First-principles data

TaTi3Si4 (#47), Zr-for-Ta substitution (Zr_Ta), 1 in 4
functional: MACE-MPA-0 (machine-learned potential)
substitution energy: -0.58 eV

Cd3SSeTe (100) surface (#44), 4.4 Å film
functional: PBEsol+D3(BJ)
ionization energy: 5.41 eV